Crystal  Case  Theory  Remark  log10 of the Eyring rate constant per bond (s⁻¹) at 80 °C and 1 M etchant
reaction in which H2O2 oxidizes the Si-Si bond of the silicon model cluster SiF3-SiH2OH in water  extra explicit H2O: 3, etchant: 1 mol/L, reaction type: multistep oxidation  PBE0-D3(BJ)/SMD//B3LYP-D4  this method missed its lab check; the change with temperature is unreliable  6.3